1. Ta₅Nb₂MoC₈ [#12], titanium substituting for tantalum (site 1 of 4), 1/10 substitution: MVS electronic density of states near the Fermi level (within about 0.4 eV) 0.311 states/eV per atom
2. LaCuCoP2 [I-4m2], Lu substituting for La, 1 in 5: DFT (r2SCAN) (remark: doubtful: it relaxed to a cell whose proportions differ from the given one's by over 8%) electronic density of states near the Fermi level (within about 0.4 eV) 0.661 states/eV per atom
3. MnAl₃ [#139], lead substituting for aluminum (site 1 of 2), 1/27 substitution: hybrid DFT (HSE06) electronic density of states near the Fermi level (within about 0.4 eV) 0.338 states/eV per atom, near-EF spin polarization -1.34 %, net magnetic moment of the simulation cell (spin only) 27.84 Bohr magnetons, highest spin moment of any atom 3.619 Bohr magnetons
4. LaGa₂Al₂ [#139], barium substituting for lanthanum, 1/9 substitution: r2SCAN+SOC electronic density of states near the Fermi level (within about 0.4 eV) 0.414 states/eV per atom